When cubic gold (Fm-3m) is calculated with DFT (r2SCAN), the bulk DOS at the Fermi level is 0.270 states/(eV atom).
We ran DFT (r2SCAN) on cubic titanium(III) nitride (Fm-3m) and found that its bulk DOS at the Fermi level is 0.409 states/(eV atom).
When cubic platinum (Fm-3m) is calculated with RPBE on rescaled PBEsol geometries, the bulk DOS at the Fermi level is 2.21 states/(eV atom).
We ran PBEsol on rescaled r²SCAN geometries on MoSi2 (I4/mmm) and found that its bulk DOS at the Fermi level is 0.0801 states/(eV atom).